Calculated properties

1. Sn occupying Ru sites at a symmetric tilt boundary in CsCl-type RuAl (Σ = 5, boundary plane (310), tilt axis [001]), solute coverage 1.18 atoms/nm²: RPBE (remark: not checked against measurements) segregation energy at the most favourable site relative to the corresponding bulk RuAl site, negative if bound -1.04 eV